crystal & system & method & remark & thermochemical threshold at 0 K [eV] \\
\hline
gas-phase ion-pair formation e⁻ + Ru(MeCp)H → RuH⁺ + MeCp⁻ + e⁻ & - & PBE0-D3(BJ)//ωB97X-D3(BJ) & not checked against measurements; a ground state's spin is unsure & 10.30 \\
gas-phase ion-pair production with cation rearrangement (e⁻ + CF$_3$CF$_2$CH$_3$ → CF$_3$CF$_2$CH$_2$⁺ + H⁻ + e⁻) & parent molecule: 1,1,1,2,2-pentafluoropropane & B2GP-PLYP-D3(BJ)//ωB97X-D3(BJ) & not checked against measurements & 12.03 \\
the gas-phase dissociative ionization e⁻ + Te(SiMe3)F → TeF⁺ + SiMe3 + 2 e⁻ & - & PBE0-D3(BJ)//ωB97X-D3(BJ) & not checked against measurements & 11.97 \\
gas-phase dissociative electron attachment e⁻ + Hdmamp → (CH3)2NCH2C(CH3)2 + OH⁻ & parent molecule: 1-dimethylamino-2-methyl-2-propanol & ωB97M-V//ωB97X-D3(BJ) & not checked against measurements & 2.33 \\
gas-phase dissociative ionization e⁻ + SnCl2(OiPr) → SnCl(OiPr)⁺ + Cl + 2 e⁻ & - & r2SCAN-D4//ωB97X-D3(BJ) & not checked against measurements & 10.89 \\
dissociative electron attachment to gas-phase TaF$_5$ yielding F⁻ and TaF$_4$ & - & ωB97M-V//ωB97X-D3(BJ) & not checked against measurements & 2.63 \\
gas-phase ion-pair formation e⁻ + Mo(cod)(CO)3 → Mo(CO)3⁻ + cod⁺ + e⁻ & cod: 1,5-cyclooctadiene & r2SCAN-D4//ωB97X-D3(BJ) & not checked against measurements & 9.28 \\
gas-phase DEA reaction CHF$_3$ + e⁻ → CHF$_2$⁻ + F & - & CCSD(T)//ωB97X-D3(BJ) & not checked against measurements & 4.72 \\